We ran HSE06 on r2SCAN geometries on an O atom (bonded to 2 In, 1 Ga and 1 Zn; 2.61 Å from the defect) at an O vacancy holding one H (charge -1; as H on metal; the missing O was bonded to 2 In and 2 Zn; nearest metals In at 1.7 Å, Zn at 1.8 Å, In at 2.1 Å, Zn at 2.3 Å and Ga at 3.4 Å) in amorphous InGaZnO4 of low density (5.24 g/cm³) (remark: such values missed their lab check; a learned potential made the glass; it may ionize in a larger cell; metals trap two of the electrons, and in HSE06 such forms are almost never as stable as charge +1) and found that its C_Q(¹⁷O) is -3.29 MHz.